Simulation summary

crystal; space group; functional; Θ_D (elastic) [K]
NaAgClBr; R3m; DFT (PBE); 117.3
Ga2NP; Pmc21; PET-MAD-S 1.6 (machine-learned potential); 496.1
MgZn5Se3Te3; P3m1; DFT (PBEsol); 231.2
In2AlP3; P3m1; DFT (PBE); 341.5
full-Heusler Co2CrSi; -; DFT (PBE); 538.2
Ag2BiGaO4; P-3m1; DFT (PBEsol); 245.2
B3As2Sb; Imm2; PET-MAD-S 1.6 (machine-learned potential); 577.5
IrCuAl2; P4/mmm; DFT (PBEsol); 322.1